Simulation summary

InTaS2 (P-6m2) | r2SCAN + Boltzmann transport with electron-phonon scattering (remark: this method missed its lab check on Hall coefficients for a constant mean free path; so anisotropic that a polycrystal's value can lie far from the mean) | low-field Hall coefficient R0 for H ∥ a at T = 295 K 5.34 ×10⁻¹⁰ m³/C | ordinary weak-field Hall coefficient at 295 K with the field along the c axis (negative for electron-like carriers) 1.41 ×10⁻¹⁰ m³/C | orientation-averaged normal Hall coefficient at 295 K (low field, negative for n-type conduction) 4.03 ×10⁻¹⁰ m³/C | μ_Hall (295 K, e-ph scattering only, from direction-averaged quantities) 9.3 cm2/V·s
CaPdSn (Pnma), after r2SCAN structural relaxation, unit cell with b < a < c | r2SCAN + Boltzmann transport with a constant mean free path (remark: this method missed its lab check) | low-field Hall coefficient R0 for H ∥ a at T = 295 K 1.51 ×10⁻¹⁰ m³/C | normal Hall coefficient at 295 K (low field along b, negative for n-type conduction) -4.01 ×10⁻¹⁰ m³/C | ordinary weak-field Hall coefficient at 295 K with the field along the c axis (negative for electron-like carriers) -4.44 ×10⁻¹⁰ m³/C | orientation-averaged normal Hall coefficient at 295 K (low field, negative for n-type conduction) -2.31 ×10⁻¹⁰ m³/C
Li2AgPb (F-43m) | r2SCAN + Boltzmann transport with electron-phonon scattering (remark: this method missed its lab check on Hall coefficients for a constant mean free path) | ordinary RH (295 K, B → 0) 2.50 ×10⁻¹⁰ m³/C | lattice-scattering-limited Hall mobility at 295 K 20 cm2/V·s
Nb5N6 (P63/mcm), crystal structure from r2SCAN | PBEsol + Boltzmann transport with a constant mean free path (remark: the same calculation in r2SCAN missed its lab check; a component's sign depends on the scattering that is assumed) | low-field Hall coefficient R0 for H ∥ a at T = 295 K -6.92 ×10⁻¹⁰ m³/C | ordinary weak-field Hall coefficient at 295 K with the field along the c axis (negative for electron-like carriers) 1.06 ×10⁻¹⁰ m³/C | orientation-averaged normal Hall coefficient at 295 K (low field, negative for n-type conduction) -4.26 ×10⁻¹⁰ m³/C
LuPb3 (Pm-3m) | RPBE + Boltzmann transport with electron-phonon scattering (remark: the same calculation in r2SCAN missed its lab check on Hall coefficients for a constant mean free path) | ordinary RH (295 K, B → 0) 1.22 ×10⁻¹⁰ m³/C | lattice-scattering-limited Hall mobility at 295 K 3.2 cm2/V·s
ZrIr3B4 (P63/m), crystal structure from r2SCAN | r2SCAN + Boltzmann transport with a constant relaxation time (remark: this method missed its lab check on Hall coefficients for a constant mean free path; so anisotropic that a polycrystal's value can lie far from the mean) | low-field Hall coefficient R0 for H ∥ a at T = 295 K -3.37 ×10⁻¹⁰ m³/C | ordinary weak-field Hall coefficient at 295 K with the field along the c axis (negative for electron-like carriers) 3.31 ×10⁻¹⁰ m³/C | orientation-averaged normal Hall coefficient at 295 K (low field, negative for n-type conduction) -1.14 ×10⁻¹⁰ m³/C
Tl (P63/mmc), r2SCAN structure | LAK + Boltzmann transport with a constant mean free path (remark: the same calculation in r2SCAN missed its lab check) | low-field Hall coefficient R0 for H ∥ a at T = 295 K -0.646 ×10⁻¹⁰ m³/C | ordinary weak-field Hall coefficient at 295 K with the field along the c axis (negative for electron-like carriers) -1.29 ×10⁻¹⁰ m³/C | orientation-averaged normal Hall coefficient at 295 K (low field, negative for n-type conduction) -0.859 ×10⁻¹⁰ m³/C
La5Ni6In11 (Cmmm), at the r2SCAN equilibrium geometry, lattice constants ordered c < a < b | LAK + Boltzmann transport with a constant relaxation time (remark: the same calculation in r2SCAN missed its lab check on Hall coefficients for a constant mean free path; so anisotropic that a polycrystal's value can lie far from the mean) | low-field Hall coefficient R0 for H ∥ a at T = 295 K -1.56 ×10⁻¹⁰ m³/C | normal Hall coefficient at 295 K (low field along b, negative for n-type conduction) 18.7 ×10⁻¹⁰ m³/C | ordinary weak-field Hall coefficient at 295 K with the field along the c axis (negative for electron-like carriers) -1.25 ×10⁻¹⁰ m³/C | orientation-averaged normal Hall coefficient at 295 K (low field, negative for n-type conduction) 5.30 ×10⁻¹⁰ m³/C
gamma2′-AuCd, cell setting with b < a < c | PBEsol + Boltzmann transport with electron-phonon scattering (remark: the same calculation in r2SCAN missed its lab check on Hall coefficients for a constant mean free path) | low-field Hall coefficient R0 for H ∥ a at T = 295 K -0.108 ×10⁻¹⁰ m³/C | normal Hall coefficient at 295 K (low field along b, negative for n-type conduction) -0.287 ×10⁻¹⁰ m³/C | ordinary weak-field Hall coefficient at 295 K with the field along the c axis (negative for electron-like carriers) 0.064 ×10⁻¹⁰ m³/C | orientation-averaged normal Hall coefficient at 295 K (low field, negative for n-type conduction) -0.110 ×10⁻¹⁰ m³/C | μ_Hall (295 K, e-ph scattering only, from direction-averaged quantities) 1.8 cm2/V·s
BaMg4Si3 (P4/mmm), crystal structure from r2SCAN | r2SCAN with spin–orbit coupling + Boltzmann transport with a constant mean free path (remark: the same calculation in r2SCAN missed its lab check) | low-field Hall coefficient R0 for H ∥ a at T = 295 K 107 ×10⁻¹⁰ m³/C | ordinary weak-field Hall coefficient at 295 K with the field along the c axis (negative for electron-like carriers) -27.8 ×10⁻¹⁰ m³/C | orientation-averaged normal Hall coefficient at 295 K (low field, negative for n-type conduction) 62.1 ×10⁻¹⁰ m³/C
merenskyite (PdTe2) | RPBE + Boltzmann transport with electron-phonon scattering (remark: the same calculation in r2SCAN missed its lab check on Hall coefficients for a constant mean free path; without dispersion, so weakly bound layers or chains may lie too far apart) | low-field Hall coefficient R0 for H ∥ a at T = 295 K -2.10 ×10⁻¹⁰ m³/C | ordinary weak-field Hall coefficient at 295 K with the field along the c axis (negative for electron-like carriers) -3.30 ×10⁻¹⁰ m³/C | orientation-averaged normal Hall coefficient at 295 K (low field, negative for n-type conduction) -2.50 ×10⁻¹⁰ m³/C | μ_Hall (295 K, e-ph scattering only, from direction-averaged quantities) 9.6 cm2/V·s
CsCl-type RhZn, crystal structure from r2SCAN | r2SCAN with spin–orbit coupling + Boltzmann transport with a constant mean free path (remark: the same calculation in r2SCAN missed its lab check) | ordinary RH (295 K, B → 0) 1.65 ×10⁻¹⁰ m³/C